{"formula": "Ge₄IrPt", "sg": "I4₁/amd", "case": "(110) facet, thickness t = 6.3 Å", "xc": "HSE", "workfunction [eV]": 4.71}
{"formula": "BaCo2Si2", "case": "(101) film, about 11 Å thick (on the ordered crystal's own axes), with Ge for the outermost Si", "xc": "r²SCAN", "magnetization M [μ_B/atom]": 0.22}
{"formula": "half-Heusler RhSbTi", "sg": "F4̄3m", "case": "scandium replacing titanium, sublattice concentration 1/8", "xc": "r²SCAN", "remark": "doubtful", "total magnetic moment per cell [Bohr magnetons]": 0.409, "maximum spin magnetic moment on a single atom [Bohr magnetons]": 0.063}
{"formula": "AgBi₆Pt", "sg": "R3̄", "case": "neutral silver vacancy, pure-element reservoirs, 32-atom supercell", "xc": "r²SCAN", "defect formation energy [eV]": 0.48}